Simulation summary

The Au–Te complex (Au_Si–Te_Si) in diamond cubic silicon (Fd3̄m) (charge 0, spin 1/2, about Cs symmetry, nucleus: Au with 3 Si at 2.35 to 2.38 Å and 1 Te at 2.75 Å, part of the defect and with the most spin) was studied in PBEsol on HSE06 geometries (remark: transition-metal guests' couplings missed their lab check; the orbital term is left out, and may be large), where its A_iso(¹⁹⁷Au) equals -16.3 MHz and its b(¹⁹⁷Au) (A∥ = A_iso + 2b) equals 16.5 MHz.